Calculated properties

Crystal	Space group	Case	Functional	Calculated energy separation between the highest filled and lowest empty states [eV]
ordered In0.8Ga0.2P0.6Sb0.4	No. 22	Sn on the Sb site (Sn(Sb)), on 1 of 6 sublattice sites	mBEEF	0.000
InAl5Sb6	No. 6	neutral Sb on the Al site (Sb(Al)) (site 5 of 5), periodic cell with 24 atoms	GGA-PBEsol	0.000